First-principles data

Calculations on Rb2LiAlF6 [Fm-3m] with evGW0 from PBE yield a lowest direct quasiparticle bandgap at the evGW₀ level of 13.03 eV.